Task: estimate the r²SCAN molecular dynamics result for the recoil ejection of SiCl from the surface of Si<sub>0.5</sub>Ge<sub>0.5</sub>(100)-(2×1) with one H per dimer atom and 1.6 Cl per nm² substituted for H (COM kick to SiCl along the outward normal, E<sub>recoil</sub> = 8.05 eV, 3 Si-Ge bonds to slab, group's Si at depth 1.94 Å from topmost atom, A<sub>cell</sub> = 1.22 nm², T = 0 K, one run).
Answer: normal kinetic energy of SiCl at 10.32 fs 7.15 eV, normal kinetic energy of SiCl at 23.74 fs 4.93 eV, normal kinetic energy of SiCl at 36.57 fs 3.34 eV, normal kinetic energy of SiCl at 54.17 fs 2.32 eV, normal kinetic energy of SiCl at 73.97 fs 1.64 eV and normal kinetic energy of SiCl at 98.17 fs 1.13 eV